DFT results

crystal	space group	case	theory	remark	result	lab value
Sc2Fe3Cu	P6_3/mmc	-	DFT-r2SCAN	-	formation energy from the elements -0.1 eV per atom	-
zinc-blende AlAs	F-43m	(110) slab, 6.0 Å thick film	PBEsol+SOC	-	EA 5.1 eV	AlAs (zincblende, F-43m): electron affinity = 3.5 eV (298 K)
Ca2Ag	P-62m	-	PET-OMat-S (machine-learned potential)	-	V/N 31 Å³/atom	-
ZnSnWO6	P-31c	-	DFT-HSE06	-	theoretical bandgap 3.8 eV	-
CaY2Al9	R-3m	neutral Y-on-Ca antisite, 48-atom supercell	HSEsol	-	density of states within about 0.4 eV of the Fermi energy 0.384 states/eV per atom	-
AgAuInBSe4	I-4	-	SCAN+rVV10	-	V/N 23 Å³/atom	-
Na3AsS4	Pmn2_1	-	DFT (LDA)	-	absorption edge at α = 10 μm⁻¹ 2.837 eV; reflectance at 589 nm 15.23 %; index of refraction at 589 nm 2.280; extinction coefficient k at 589 nm 0.000; index of refraction at 193 nm 2.129; extinction coefficient k at 193 nm 1.967	-
BaRh2B2	I4/mmm	neutral B vacancy, 25-atom supercell	DFT-r2SCAN	-	density of states within about 0.4 eV of the Fermi energy 0.362 states/eV per atom	-
Y4RuIr2	R-3m	neutral interstitial Ir, relative to the pure elements, supercell of 28 atoms	DFT-HSE06	doubtful: it includes the strain energy of another functional's geometry	ΔE_f -1.5 eV	-
Co7Ni5	Pmm2	neutral Co vacancy (site 2 of 5), in the cobalt-rich limit, using a cell of 36 atoms	DFT-HSE06	doubtful: it includes the strain energy of another functional's geometry	ΔE_f 1.6 eV	-
Sn2PtS6	C2/m	2D form, 2-layer slab	DFT (LDA)	-	EA 5.1 eV	-
PtAg3	C2/m	(010) slab, 8.5 Å thick film	DFT-r2SCAN	-	E_vac − E_F 4.4 eV	-
Sr2Au6Zn3	R-3c	neutral O interstitial, 44-atom cell	vdW-DF-C09	-	density of states within about 0.4 eV of the Fermi energy 0.329 states/eV per atom	-
Y2BiO2	I4/mmm	-	rVV10	-	density of states within about 0.4 eV of the Fermi energy 0.128 states/eV per atom	-
Ba2CdH6	I4/mmm	-	DFT (LDA)	-	theoretical width of the largest electronic gap close to E_F 0.982 eV; theoretical gap between the highest occupied and lowest unoccupied levels 0.982 eV	-
Sc5S2	C2/c	(001) slab, 12.4 Å thick film	HSE12s	-	theoretical bandgap 0.0 eV	-
Na2CN2	C2/m	(100) slab, 7.1 Å thick film	DFT-HSE06	-	theoretical bandgap 3.2 eV	-
TiTcPtAl	F-43m	neutral Ti-on-Pt antisite, 32-atom cell	DFT-r2SCAN	-	mean radial displacement of the defect's first coordination shell (positive outward) 0.021 Å; maximum host-atom displacement 0.033 Å	-
Sc2IrNi3	R-3m	-	BLYP	-	density of states within about 0.4 eV of the Fermi energy 0.880 states/eV per atom	-
SrScSn	P4/nmm	(100) surface, 9.5 Å film	MS1	-	EA 2.9 eV	-
ordered La4SbTe2Se0.5S0.5	C2/m	-	PET-MAD-S 1.6 (machine-learned potential)	-	V/N 32 Å³/atom	-
CuAl4	I4/mmm	substitutional Ge impurity at the Al site (next to 8 Al and 4 Cu), 12.5% Ge doping	rev-vdW-DF2	-	density of states within about 0.4 eV of the Fermi energy 0.339 states/eV per atom	-
La2AgCu	Pmn2_1	(010) slab, 15.0 Å thick film	DFT-HSE06	-	E_vac − E_F 2.4 eV	-
FeBi2O6	P4_2/mnm	substitutional Si impurity at the Bi site, substitution level 1/8	AM05	doubtful: it includes the strain energy of another functional's geometry	ΔE_sub -4.9 eV	-